Simulation summary

We ran G₀W₀@r2SCAN (with r2SCAN's spin-orbit coupling added) on Li2SnO3 (Fddd) and found that its calculated minimum direct band gap (G0W0+SOC) is 6.06 eV and its calculated ΔE_g (direct minus fundamental, SOC-corrected G0W0) is 0.00 eV.

We ran r2SCAN on the (1-10) surface of W3MoTe12O48 (P-1) and found that its surface energy per unit area is 1.25 J/m^2.

We ran r2SCAN (on a learned potential's structures, which DFT didn't relax again where its forces were small, with any size correction from that potential's own relaxations) on tetragonal BiPaO₄ (I4₁/amd) (ion: O, by: vacancy, directions: 3) and found that its E_m (O vacancy, 3D) is 0.60 eV.

When monoclinic Co₃Ir(100) surface (C2/m) (slab: large) is calculated with r2SCAN, the adsorption energy E_ads of O at the r2SCAN level is -0.70 eV.

We ran DD-r2SCANH with spin-orbit coupling on cubic RbF (Pm3̄m) and found that its DD-r2SCANH minimum direct gap minus fundamental gap is 0.00 eV.

We ran r2SCAN on trigonal Ni₅Al₄As₂(0001) surface (P3̄m1) (NSP calculation) and found that its surface energy per unit area is 0.07 J/m^2.

When hexagonal Pt₂TiAl (P6₃/mmc) is calculated with r2SCAN, the bulk modulus K is 199 GPa.

When hexagonal Sc₅Ge₃(0001) surface (P6₃/mcm) is calculated with r2SCAN, the surface energy per unit area is 1.36 J/m^2.

We ran r2SCAN+rVV10 on Zr2VW2ReO16 (Pm) and found that its magnetic moment is 0.00 μB/atom.

We ran r2SCAN on trigonal GaZr₂NS₂(0001) surface (P3̄m1) and found that its surface energy per unit area is 0.34 J/m^2.

In the lab, Ca3B2N4 (phase not stated) shows a formation enthalpy of -1062.1 kJ/mol (298 K, oxide melt solution calorimetry). We ran r2SCAN on orthorhombic Ca₃B₂N₄ (Cmce) and found that its formation energy from the elements is -1.36 eV per atom.

When Hf2Zr6N (P-3m1) is calculated with r2SCAN, the crystal density is 8.16 g/cm3, the decomposition energy (negative if stable) is 57 meV/atom, the E_coh is 6.16 eV per atom and the total DOS at the Fermi energy is 0.79 per eV per atom.